DFT results

Within a mean-field microkinetic model on optB88-vdW//rev-vdW-DF2 (worse than guessing on published processes), molybdenum thermal ALD on the Mo(110) surface by alternating MoI₄ and (CH₃)₂NNH₂ pulses (doses: 10 Pa for 2 s then 100 Pa for 10 s, with 5 s purges) (remark: this model missed its lab check; saturation is unsure, as dense layers rebuild the surface; no growth of Mo; that may be false, as this functional puts deposition too far uphill; not yet steady) is found to have a net Mo gain per ALD cycle at a substrate temperature of 200 °C of 0.0078 atoms/nm².